Computed values

Calculations on In on Zn's site in ZnTe (F-43m) (charge +1) with r²SCAN yield an In off-site displacement Δr of 0.00 Å.